We ran PBEsol on r2SCAN geometries on vacancy-mediated manganese diffusion in AlOs [Pm3̄m, no. 221] (at an Al lattice site with a paired Al vacancy, rich limits bounded by the pure elements or by spontaneously forming vacancies, no competing compounds included) (remark: the same calculation in r2SCAN missed its lab check; diffusion in real samples may be far faster) and found that its activation energy for diffusion including vacancy formation in the osmium-rich limit is 7.15 eV and its activation energy for diffusion including vacancy formation in the aluminum-rich limit is 7.85 eV.